Computed values

intermetallic Ag₃In₄ (I4/mmm), under uniaxial strain of +0.75% in the [001] direction | PBEsol | density of states within about 0.2 eV of the Fermi energy: 0.340 states/eV per atom
alpha-Pt₂Si, +1.6% (110) biaxial strain | PBE | density of states within about 0.2 eV of the Fermi energy: 0.255 states/eV per atom | ⟨vF⟩: 10.51 10⁵ m/s | E_strain: 10.20 meV/atom | average in-plane stress (tensile positive): 6.295 GPa
CaCuO2 (P4/mmm), +3.6% biaxial strain in the (001) plane | PW91 | density of states within about 0.2 eV of the Fermi energy: 0.217 states/eV per atom | ⟨vF⟩: 5.751 10⁵ m/s | E_strain: 37.11 meV/atom | average in-plane stress (tensile positive): 13.13 GPa
C₄PtSnTa₄ (P3m1) | PBEsol | density of states within about 0.2 eV of the Fermi energy: 0.602 states/eV per atom
CsCl-type RuZr | RPBE | density of states within about 0.2 eV of the Fermi energy: 0.304 states/eV per atom | ⟨vF⟩: 5.799 10⁵ m/s
intermetallic Li₃Al₂Bi₂ (C2/m), -2.4% (100) biaxial strain | PBEsol | density of states within about 0.2 eV of the Fermi energy: 0.225 states/eV per atom | average in-plane stress (tensile positive): -1.337 GPa
Al2Cu (C2/m) | LDA | density of states within about 0.2 eV of the Fermi energy: 0.296 states/eV per atom
intermetallic W₂Mo₃ (C2/m), +2% axial strain along [001] at fixed cross-section | LDA | density of states within about 0.2 eV of the Fermi energy: 0.586 states/eV per atom
tungsten nitride (WN) (P6₃/mmc), +1.5% (0001) biaxial strain | PBE | density of states within about 0.2 eV of the Fermi energy: 0.330 states/eV per atom | E_strain: 9.866 meV/atom | average in-plane stress (tensile positive): 10.74 GPa
Ga₅GeSn₂ (P3m1) | MS2 | density of states within about 0.2 eV of the Fermi energy: 0.425 states/eV per atom
S₂SeSn₂Te (P3m1) | PBE+D3(BJ) | density of states within about 0.2 eV of the Fermi energy: 0.276 states/eV per atom | intraband plasma frequency ωp (isotropic average): 2.503 eV | ωp (basal plane): 2.920 eV | unscreened plasma frequency along c: 1.318 eV | mean ρ0 × λ over crystal directions: 38.69 10⁻¹⁶ Ω m² | basal-plane ρλ: 28.84 10⁻¹⁶ Ω m²
titanium vanadium oxide (TiV₃O₆) (R3m) | PBE | density of states within about 0.2 eV of the Fermi energy: 0.395 states/eV per atom | spin polarisation in the vicinity of the Fermi level: -31.48 % | largest local magnetic moment (spin contribution): 0.312 μ_B